| crystal | space group | case | theory | remark | result |
|---|---|---|---|---|---|
| MgCd4S2Se3 | Cm, #8 | zinc substituting for cadmium (ZnCd) (site 2 of 4), 1 of 12 replaced | HSE06 | - | calculated largest gap near EF 1.800 eV; calculated HOMO-LUMO gap 1.800 eV |
| Y2Fe3Al | P63/mmc, #194 | - | r2SCAN | - | length of lattice vector a 5.296 Å; c 8.756 Å; calculated density 5.814 g/cm3; mean distance to the closest neighbouring atom 2.757 Å; minimum atomic pair distance r_min 2.543 Å |
| Au3InSbBi | P21/m | (010) surface, 4.1 Å film | HSE06 | doubtful: it includes the strain energy of another functional's geometry | surface energy 0.4 J/m2 |
| MnGe2 | I4/mcm, #140 | - | optB86b-vdW | doubtful: it includes the strain energy of another functional's geometry | formation energy -0.1 eV/atom |
| SnSi3C2Ge2 | C2 | neutral Ge vacancy, 32-atom cell, from the pure elements | PBEsol | - | E_form 2.0 eV |
| SrIrZnSn | R3m, #160 | - | PBEsol | - | bulk modulus B0 68 GPa |
| K2MgSnTe4 | I-42m, #121 | - | SevenNet-l3i5 (machine-learned potential) | - | Hill shear modulus 6.95 GPa; polycrystalline Young's modulus (Hill) 18.36 GPa; stiffness matrix element C11 25.83 GPa; stiffness matrix element C12 12.49 GPa; stiffness matrix element C13 9.63 GPa; stiffness matrix element C33 41.27 GPa |
| In4Sn5 | I4/mmm, #139 | neutral tin monovacancy (VSn) (next to 8 In and 4 Sn), in the indium-rich limit, using a cell of 27 atoms | PBEsol | - | E_form 0.5 eV |
| Ir2CoGa4 | R-3m, #166 | ruthenium substituting for iridium (RuIr), 1 of 8 replaced | r2SCAN | - | average DOS within approximately ±0.4 eV of the Fermi level 0.542 states/eV per atom |
| Zr4Ni4LiAg | P4/m | - | optPBE-vdW | - | average DOS within approximately ±0.4 eV of the Fermi level 0.789 states/eV per atom; mixing energy relative to Zr2Ni2Ag and Zr2Ni2Li in the P4/mbm structure -4.540 meV per atom |
| YAlN2 | P-4m2, #115 | neutral yttrium monovacancy (VY), 32 atoms per supercell | mBJ | doubtful | calculated largest gap near EF 0.748 eV |
| Na3LiC4N4 | Pm, #6 | - | PET-OMat-S+D3(BJ) (machine-learned potential) | doubtful: it relaxed to a cell whose proportions differ from the given one's by over 8% | largest normal-mode wavenumber at the simulation cell's Brillouin-zone center 2138 1/cm; mixing energy relative to LiCN and NaCN in the Pnma structure 8.011 meV per atom |
| Ba2SiS4 | Ama2, #40 | antimony substituting for silicon (SbSi), 1 of 4 replaced | BLYP | doubtful: it includes the strain energy of another functional's geometry | energy of substitution 2.5 eV |
| Y2RuNi (110) | P4/mmm, #123 | 11.9 Å thin film | PBEsol | doubtful | average DOS within approximately ±0.2 eV of the Fermi level 0.731 states/eV per atom |
| SrGa2Se2Te2 | Cccm | Cl substituting for Se, 1 in 8 | HSE06 | doubtful: it includes the strain energy of another functional's geometry | energy of substitution 0.5 eV |
| Sc2Ni2Si (010) | C2/c, #15 | 10.0 Å thin film | vdW-DF3-opt2 | doubtful: it includes the strain energy of another functional's geometry | surface energy 1.9 J/m2 |